optB88-vdW//rev-vdW-DF2 run on reaction N2H4* → 2 NH2* on Ir(111) precovered with 1.2 (MeCp) per nm², supercell area of 1.61 nm² (remark: the same calculation in rev-vdW-DF2 missed its lab check on clean surfaces' barriers; the clean surface's cell may differ in width) finished: energy of the transition state less that on the clean surface, both relative to the gas = 0.35 eV